Computed values

When an O vacancy holding one H (charge 0; as H on metal; the missing O was bonded to 1 In and 2 Zn; nearest metals Zn at 1.9 Å, In at 2.4 Å, Zn at 2.9 Å, Ga at 3.1 Å and Ga at 3.4 Å) in low-density amorphous InGaZnO₄ (5.24 g/cm³) is calculated with HSE06 on r2SCAN geometries (remark: not checked against measurements; a learned potential made the glass; the structure isn't a minimum in HSE06; this form is never the stable one in HSE06), the standard deviation σ of the entire In, Ga and H hyperfine pattern in ESR is 50.1 mT, the standard deviation σ of the entire In, Ga and H hyperfine pattern in ESR after removing the nucleus with the largest contribution is 34.2 mT and the effective fraction of the ~170-atom cell over which the spin is delocalised (participation ratio) is 0.038.